Computed values

compound & space group & case & functional & result \\
\hline
Ga$_3$YN$_4$ & No. 215 & - & PBEsol & Poisson's ratio (Hill average) 0.342; longitudinal speed of sound in a polycrystal 6.380 km/s; transverse speed of sound in a polycrystal 3.126 km/s; elastic Debye temperature 446.2 K \\
ZrNbN$_2$ & No. 187 & +1% biaxial strain parallel to (0001) & PBEsol & lowest optical phonon at the zone centre (negative if imaginary) 157.9 cm⁻¹ \\
InPtZn & No. 74 & under uniaxial strain of -1.2% in the [001] direction & PBEsol & volume 16.8 Å³/atom \\
Sc$_2$AgCuCl$_8$ & No. 81 & - & HSEsol & calculated band gap 3.91 eV \\